First-principles data

At the PW91 level, MoNbN2 (P4/mmm, No. 123) (remark: doubtful: it includes the strain energy of another functional's geometry) shows an energy of formation of -0.55 eV per atom.
According to PBE, In5GaN6 (Pm) has an energy of formation of 0.03 eV per atom.
According to PBE, RbFeZr2O6 (Amm2, No. 38) (remark: not the ground state; doubtful: it includes the strain energy of another functional's geometry) has an energy of formation of -2.38 eV per atom.
At the MACE-MPA-0 (machine-learned potential) level, B32 LiIn shows an energy of formation of -0.27 eV per atom.
According to PBEsol, In2GaAlAs4 (Cm, No. 8) (remark: doubtful: it includes the strain energy of another functional's geometry) has an energy of formation of -0.28 eV per atom.
According to AM05, Hg4TeO7 (F-43m, No. 216) has an energy of formation of -0.37 eV per atom.
According to r2SCAN, SnTa2CGe2 (I-4m2, No. 119) has an energy of formation of 0.24 eV per atom.
According to PBEsol, Ga5P2As3 (Imm2, No. 44) has an energy of formation of -0.35 eV per atom.
Experimentally, Nb2O5 (phase not stated) has a formation enthalpy of -462.96 kcal/mol (298 K). At the PBE level, niobium pentoxide (Cmmm, No. 65) (remark: doubtful: it includes the strain energy of another functional's geometry) shows an energy of formation of -2.67 eV per atom.
According to SCAN, TaVW2 (Pmmm, No. 47) has an energy of formation of -0.06 eV per atom.
According to PBE, ZnSn2O3 (P4/nmm, No. 129) (remark: doubtful: it includes the strain energy of another functional's geometry) has an energy of formation of -1.19 eV per atom.
According to optB88-vdW, NbBiO5 (Cc, No. 9) (remark: doubtful: it includes the strain energy of another functional's geometry) has an energy of formation of -1.93 eV per atom.
At the PBEsol level, WMoSSe3 (P3m1, No. 156) (remark: doubtful: it includes the strain energy of another functional's geometry) shows an energy of formation of -0.69 eV per atom.
At the PBE level, CaLaPd4Ge4 (C2/m, No. 12) (remark: doubtful: it includes the strain energy of another functional's geometry) shows an energy of formation of -0.74 eV per atom.
According to WC, InAlN2 (P3m1, No. 156) (remark: doubtful: it includes the strain energy of another functional's geometry) has an energy of formation of -0.61 eV per atom.
According to MACE-MPA-0 (machine-learned potential), ZrHfNbN3 (Imm2, No. 44) has an energy of formation of -1.52 eV per atom.